| Crystal | Case | Functional | Remark | Eth (thermochemical, 0 K) [eV] |
|---|---|---|---|---|
| the gas-phase dissociative ionization e⁻ + AlMe2(CF3) → AlMe(CF3) + CH3⁺ + 2 e⁻ | - | PBE0-D3(BJ)//ωB97X-D3(BJ) | not checked against measurements | 13.41 |
| gas-phase dissociative electron attachment e⁻ + Ta(O)Me2 → Ta(O)Me + CH3⁻ | - | CCSD(T)//ωB97X-D3(BJ) | not checked against measurements | 3.23 |
| electron-induced loss of a singly charged hydrogen cation from gas-phase C₃H₆ leaving neutral CH₃CHCH and 2 free electrons | parent molecule: propene | PBE0-D3(BJ)//ωB97X-D3(BJ) | - | 18.23 |
| electron-impact ion-pair formation from gas-phase GaH(AsH₃) giving Ga(AsH₃)⁺ and H⁻ | - | ωB97M-V//ωB97X-D3(BJ) | not checked against measurements | 7.43 |
| H-loss channel forming TaCl₂⁻ in DEA to gaseous TaHCl₂ | - | r2SCAN-D4//ωB97X-D3(BJ) | not checked against measurements; a ground state's spin is unsure | 1.85 |
| O-loss channel forming CrBr⁻ in DEA to gaseous CrOBr | - | PBE0-D3(BJ)//ωB97X-D3(BJ) | not checked against measurements; a ground state's spin is unsure | 3.32 |
| gas-phase dissociative ionization e⁻ + Si(tBu)Cl2 → SiCl2⁺ + tBu + 2 e⁻ | - | CCSD(T)//ωB97X-D3(BJ) | not checked against measurements | 11.35 |
| gas-phase dissociative ionization e⁻ + Si(OMe)4 → Si(OMe)3⁺ + OCH3 + 2 e⁻ | - | r2SCAN-D4//ωB97X-D3(BJ) | not checked against measurements | 11.17 |
| gas-phase dissociative electron attachment e⁻ + MoO(OMe) → MoO⁻ + OCH3 | - | PBE0-D3(BJ)//ωB97X-D3(BJ) | not checked against measurements; a ground state's spin is unsure | 3.41 |
| electron-induced loss of a singly charged chlorine cation from gas-phase AlCl(PH₃) leaving neutral Al(PH₃) and 2 free electrons | - | ωB97M-V//ωB97X-D3(BJ) | not checked against measurements | 18.14 |
| electron-induced loss of a singly charged chlorine cation from gas-phase TiCl(OH)₂ leaving neutral Ti(OH)₂ and 2 free electrons | - | ωB97M-V//ωB97X-D3(BJ) | not checked against measurements | 17.83 |
| H-loss channel forming NH⁻ in DEA to gaseous NH₂ | - | B2GP-PLYP-D3(BJ)//ωB97X-D3(BJ) | not checked against measurements | 3.64 |